Simulation summary

Formula; System; Method; Remark; Result
interstitial O atom near the interface of Al₂O₃ with GaN(0001); 3.8 Å into the amorphous Al2O3 from interface 1, the Ga face, (0001), of GaN against Al2O3, bonded to 2 Al + 1 Ga at charge 0, bonded to 2 Al + 1 Ga at charge -2; TASK; "one site in one model; one charge is only metastable; includes a wider rearrangement of the stack; the defect moves or rebonds away from this site; the same calculation in HSE06 missed its lab check"; Fermi level position above the GaN VBM where the stable charge state changes between -1 and -2 -0.04 eV
V_N near the SiO₂/GaN(1-100) interface; distance from interface 1 into GaN = 1.7 Å, 4 bonds to Ga; HISS; "one site in one model; one charge is only metastable; the defect moves or rebonds away from this site; the same calculation in HSE06 missed its lab check"; Fermi level position above the GaN VBM where the stable charge state changes between +1 and 0 4.52 eV
(V_N + O) near the interface of polar-oriented GaN with overlying Si₃N₄; N-face (000-1) GaN/a-Si₃N₄ interface 2, 1.4 Å into the Si₃N₄; HISS; "one site in one model; a metastable level in HSE06; the same calculation in HSE06 missed its lab check"; "Fermi level position above the GaN VBM where the stable charge state changes between +1 and 0 3.98 eV; Fermi level position above the GaN VBM where the stable charge state changes between 0 and -1 1.63 eV"
near-interface V_N in a pseudomorphic Al₀.₂₅Ga₀.₇₅N/GaN(0001) heterostructure; 1.0 Å into the Al0.25Ga0.75N from interface 1, the Ga face, (0001), of GaN against Al0.25Ga0.75N; TASK; "one site in one model; one charge is only metastable; the same calculation in HSE06 missed its lab check"; Fermi level position above the GaN VBM where the stable charge state changes between +2 and +1 -0.09 eV
a Ga vacancy with added H near the interface of Al2SiO5 on GaN(0001); 3.5 Å into the GaN from interface 1, the Ga face, (0001), of GaN against Al2SiO5; HSE06; "one site in one model; a metastable level; this method missed its lab check"; Fermi level position above the GaN VBM where the stable charge state changes between 0 and -1 1.34 eV
interstitial hydrogen close to the interface between pseudomorphic Al₀.₅Ga₀.₅N and GaN(0001); Al₀.₅Ga₀.₅N/GaN(000-1) (N face) interface 2, 5.1 Å into the GaN, 1 N bonded at q = +1, 3 Ga bonded at q = -1; HSE06; "one site in one model; one charge is only metastable; its depth differs with its charge; this method missed its lab check"; "Fermi level position above the GaN VBM where the stable charge state changes between +1 and 0 3.84 eV; conduction band minimum of GaN minus the (+1/0) charge transition level -0.63 eV; Fermi level position above the Al₀.₅Ga₀.₅N VBM where the stable charge state changes between +1 and 0 4.08 eV; conduction band minimum of Al₀.₅Ga₀.₅N minus the (+1/0) charge transition level 0.07 eV"